First-principles data

rhombohedral YCoNi2 in R-3m; PBEsol; magnetic moment: 0.35 Bohr magnetons per atom
tetragonal Tl2Cu3O4 in I4/mmm; r2SCAN (remark: the magnetic order is undecided); magnetic moment: 0.10 Bohr magnetons per atom
tetragonal Ti3Cd2 in I4/mmm; r2SCAN+rVV10; magnetic moment: 0.00 Bohr magnetons per atom
orthorhombic K2CoO2 in P212121; r2SCAN; magnetic moment: 0.00 Bohr magnetons per atom
monoclinic Tl8Sb3S9 in Cm; r2SCAN+rVV10; magnetic moment: 0.00 Bohr magnetons per atom
rhombohedral PbHf(BO3)2 in R-3; r2SCAN; magnetic moment: 0.00 Bohr magnetons per atom
orthorhombic Li2(N3)Cl in Pmn21; PBE; magnetic moment: 0.00 Bohr magnetons per atom
hexagonal Cs4BS2I3 in P-62m; r2SCAN; magnetic moment: 0.00 Bohr magnetons per atom
cubic ThTaN3 in Pm-3m; r2SCAN+rVV10; magnetic moment: 0.00 Bohr magnetons per atom
orthorhombic GdZn2 in Imma; r2SCAN+rVV10; magnetic moment: 2.58 Bohr magnetons per atom
tetragonal LuSi2 (lutetium disilicide) in I41/amd; PBE; magnetic moment: 0.00 Bohr magnetons per atom
monoclinic SrCu2Cd(CN)4 in Pm; r2SCAN; magnetic moment: 0.00 Bohr magnetons per atom
cubic WGa4 in Im-3m; r2SCAN; magnetic moment: 0.00 Bohr magnetons per atom
orthorhombic CaV2O5 in Pmmn; r2SCAN+rVV10; magnetic moment: 0.00 Bohr magnetons per atom
KAlTe2 in I-42d; HSEsol; magnetic moment: 0.00 Bohr magnetons per atom
cubic NiPt(CN)6 (nickel hexacyanoplatinate) in Fm-3m; r2SCAN+rVV10; magnetic moment: 0.00 Bohr magnetons per atom
tetragonal Ni7O8 in P4/mmm; r2SCAN+U+rVV10; magnetic moment: 0.00 Bohr magnetons per atom
cubic PaScRu2 in Fm-3m; r2SCAN; magnetic moment: 0.00 Bohr magnetons per atom
orthorhombic KTi2VO6 in Cmcm; r2SCAN+rVV10; magnetic moment: 0.00 Bohr magnetons per atom
rhombohedral LuPtI in R-3m; r2SCAN+D4; magnetic moment: 0.00 Bohr magnetons per atom
cubic BaSrMn2O6 in Fm-3m; r2SCAN+U; magnetic moment: 0.00 Bohr magnetons per atom
CuSe3Br in Pmna; PBE; magnetic moment: 0.00 Bohr magnetons per atom
orthorhombic CuHgTeI in Pmma; r2SCAN+rVV10; magnetic moment: 0.00 Bohr magnetons per atom
Ti4InC3 in P63/mmc; r2SCAN; magnetic moment: 0.00 Bohr magnetons per atom
monoclinic CdAl2GeN4 in Pc; r2SCAN; magnetic moment: 0.00 Bohr magnetons per atom
trigonal Cs3RbMo2O8 in P-3m1; HSE06; magnetic moment: 0.00 Bohr magnetons per atom
orthorhombic Tl2Ba2O5 in Pnma; r2SCAN; magnetic moment: 0.00 Bohr magnetons per atom
RhInSn in F-43m; r2SCAN; magnetic moment: 0.00 Bohr magnetons per atom
monoclinic Ag3Cr2P2S10 in Cm; r2SCAN+rVV10 (remark: the magnetic order is undecided); magnetic moment: 0.00 Bohr magnetons per atom
orthorhombic KBe4AsSe3 in Amm2; rev-vdW-DF2; magnetic moment: 0.00 Bohr magnetons per atom
monoclinic CaS2O7 (calcium pyrosulfate) in P21; r2SCAN; magnetic moment: 0.00 Bohr magnetons per atom
NiIn2S4 in Imma; PBE; magnetic moment: 0.00 Bohr magnetons per atom